{"formula": "cubic hafnium silicate(110)", "sg": "F4̄3m", "case": "slab thickness = 11.7 Å", "xc": "r²SCAN", "E_vac − E_CBM [eV]": 4.47}
{"formula": "rhombohedral bismuth(III) selenide", "case": "free-standing 2D crystal, layer count 3", "xc": "rev-vdW-DF2", "E_vac − E_CBM [eV]": 5.35}
{"formula": "CrOCl", "case": "sheet", "xc": "HSE", "E_vac − E_CBM [eV]": 4.36}
{"formula": "GeBiSbTe4", "sg": "R3m", "case": "sheet, 2 layers", "xc": "DFT-LDA", "remark": "doubtful", "E_vac − E_CBM [eV]": 4.41}